Simulation summary

amorphous Si$_{42.86}$N$_{57.14}$, Ta$_{Si}$ defect; HSE06 (remark: this method failed its lab check in oxides; a learned potential made the glass); standard deviation over sites of the transition level above valence band (+1/0): 0.46 eV; standard deviation over sites of the transition level above valence band (0/-1): 0.42 eV; standard deviation over sites of the transition level above valence band (+1/-1): 0.35 eV
amorphous Si85H8C7 at 2.114 g/cm³; r²SCAN+rVV10 (remark: a learned potential made the glass); harmonic heat capacity (500 K): 0.884 J/(g K); harmonic heat capacity (600 K): 0.912 J/(g K)